Computed values

ZnF2·H2O [Cmcm], (131) surface
functional: r2SCAN
specific surface energy: 0.4 J m-2

Sc4Ag3Zn3(001) surface [P4/mmm, tetragonal]
functional: r2SCAN
specific surface energy: 1.1 J m-2

Zr3Pt2CuIn2Sb(51-2) surface [Cm, monoclinic]
functional: r2SCAN
remark: may be polar
specific surface energy: 1.8 J m-2

Mg2SnGeP4 [Pc], (110) surface
functional: r²SCAN+rVV10
remark: may be polar
specific surface energy: 0.9 J m-2

Rb2Na(11-26) surface [P6_3/mmc, hexagonal]
functional: r²SCAN+rVV10
remark: perhaps lowered by a distortion
specific surface energy: 0.1 J m-2

Sc2Fe2RuAl [C2/m], (11-2) surface
functional: r2SCAN
specific surface energy: 1.9 J m-2

Cu9O8(O2) [P-1, triclinic], (100)-oriented surface
functional: r²SCAN+U+rVV10
specific surface energy: 0.5 J m-2

silicon ditelluride(001) surface [I4_1/a, tetragonal]
functional: r²SCAN+rVV10
remark: perhaps lowered by a distortion
specific surface energy: 0.2 J m-2

cubic barium zirconium oxide(100) surface [Pm-3m, cubic]
functional: r2SCAN
specific surface energy: 1.2 J m-2

Pt2PbSb(103) surface [Pmmn, orthorhombic]
functional: PBEsol
specific surface energy: 0.8 J m-2

V6TcRh(101) surface [I4/mmm, tetragonal]
functional: r2SCAN
specific surface energy: 3.2 J m-2

Ca3Ge2S2(10-11) surface [R-3m, rhombohedral]
functional: r2SCAN
specific surface energy: 0.8 J m-2

Y8In7SbO24 [P-1], (110) surface
functional: r2SCAN
specific surface energy: 1.1 J m-2

AgAlSnS4(121) surface [I-4, tetragonal]
functional: r2SCAN
remark: may be polar
specific surface energy: 0.5 J m-2

Ga5O6N [C2/m], (201) surface
functional: r²SCAN+rVV10
specific surface energy: 1.4 J m-2

Ti7C4Bi3(001) surface [Immm, orthorhombic]
functional: PBEsol
specific surface energy: 0.5 J m-2

Mg3CdV4F16(101) surface [Immm, orthorhombic]
functional: r²SCAN+U
remark: may be polar
specific surface energy: 0.8 J m-2

ordered ZnTe0.2S0.8(312) surface [I-4, tetragonal]
functional: r2SCAN
specific surface energy: 0.5 J m-2

CoNi2B3(190) surface [Cmcm, orthorhombic]
functional: r2SCAN
specific surface energy: 2.3 J m-2

Ba2ZrTaO6(100) surface [Fm-3m, cubic]
functional: r2SCAN
specific surface energy: 1.2 J m-2

chromium disilicide(110) surface [I4/mmm, tetragonal], spin-unpolarized
functional: r2SCAN
specific surface energy: 2.2 J m-2

Hf2GeAs3(001) surface [P-4m2, tetragonal]
functional: r2SCAN
specific surface energy: 0.9 J m-2

AgPb3SiSe4Br3 [P63], (12-30) surface
functional: r2SCAN
remark: perhaps lowered by a distortion
specific surface energy: 0.2 J m-2

Cs8PdI6(111) surface [Pm-3m, cubic]
functional: r²SCAN+rVV10
specific surface energy: 0.2 J m-2